Simulation summary

PBEsol+D3(BJ) predicts that Cs2CdGeS3O (space group No. 1) (remark: doubtful: it includes the strain energy of another functional's geometry) has a ΔE_mix vs. I-4 Cs2CdGeO4 and I-4 Cs2CdGeS4 of 13.76 meV/atom.